First-principles data

DFT-PBEsol predicts that the point defect V_O[0] in magnesium oxide (space group P42/mnm) (32-atom supercell) has a calculated widest gap near the Fermi level of 2.032 eV and a calculated gap between filled and empty levels of 2.032 eV. In experiments on undoped MgO (Fm-3m), the band gap is 7.8 eV (direct).